DFT (r2SCAN) predicts that Hf<sub>2</sub>RhGa<sub>3</sub> (P6<sub>3</sub>/mmc) has a compression modulus of 144 GPa.
DFT (r2SCAN) predicts that Mg<sub>4</sub>Pt<sub>15</sub>Al (P4/mmm) has a N(E<sub>F</sub>) including spin-orbit coupling of 0.91 per eV per atom and a cohesive energy including spin-orbit coupling of 5.00 eV atom⁻¹.
DFT (r2SCAN) predicts that Ti<sub>4</sub>MnGa<sub>3</sub> (Pmm2) has a density of states at the Fermi level of 0.66 per eV per atom.
DFT (r2SCAN) gives Ti<sub>8</sub>MnSn<sub>2</sub> (Immm) an average volume per atom of 17.4 Å^3/atom.